OFR2 gives a neutral Al_Mo center (8-fold site) in TaWMo4Al2 [R-3m] (32-atom cell) a DOS within ~0.4 eV of E_F of 0.881 states/eV per atom.
r2SCAN predicts that a (100) slab of NaAg2AsO4 [I-42m] (4.9 Å film) has an IP of 4.85 eV.
r2SCAN predicts that the (010) surface of Pb2Sn2SeTe3 [C2/m] (4.4 Å film) has a mean distance to the closest neighbouring atom of 2.907 Å, a slab thickness d between the centres of the outermost atoms of 2.408 Å and a minimum nearest-neighbour distance of 2.746 Å.
BLYP gives a (100) slab of HfAu5 [C2/m] (17.6 Å film) a calculated electronic band gap of 0.00 eV.
DD-RSH-CAM predicts that Pb4S2SeTe [C2] has a calculated largest energy gap near the Fermi level of 0.751 eV and a calculated E_LUMO − E_HOMO of 0.751 eV.
r2SCAN predicts that a (101) slab of Hf2Ti4In2C [I4/mmm] (4.9 Å film) has a work function of 3.88 eV.
PBEsol predicts that RePtFe2 [C2/m] (remark: not the ground state) has an average distance between Re and its 12 nearest neighbours of 2.605 Å and an average distance between Pt and its 12 nearest neighbours of 2.618 Å.
PBEsol gives Ag2Cu7 [C2/m] (remark: without LO-TO splitting) a maximum zone-center phonon frequency (no LO-TO splitting) of 254 1/cm.
WC gives a (101) slab of Lu2MoO6 [I-42m] (11.6 Å film) an IP of 6.37 eV.
PBEsol predicts that a (100) slab of MgZnO2 [Pmma] (19.1 Å film) has an electron affinity χ of 2.82 eV.
r2SCAN+rVV10 gives a Mn_In center (site 1 of 2) in cubic In2O3 (1 in 16) a net spin magnetization integrated over the cell of 4 μ_B and a maximum atom-resolved spin moment of 3.536 μ_B.
HSE06 predicts that the (100) surface of SmNi2Ge2 [I4/mmm] (4.1 Å film) has a work function of 3.82 eV.
CHGNet 0.3.0 (machine-learned potential) gives HfMnO4 [P2/c] (remark: not the ground state) a mean atomic volume of 11.0 Å3/atom.
r2SCAN predicts that a neutral v_Si center in Pd5SnSi [P4/mmm] (28-atom cell, from the pure elements) has an E_form of 3.83 eV.
r2SCAN predicts that a Ru_Cd center in rock-salt CdSe (6.25% Ru) has a lattice parameter along the a axis of 5.669 Å, a mean dopant-site bond length (CN = 6) of 2.566 Å and a relative change in volume per atom of -0.865 %.
AM05 gives a (010) slab of Zr3C2O [C2/m] (9.8 Å film) a DOS within ~0.2 eV of E_F of 0.411 states/eV per atom.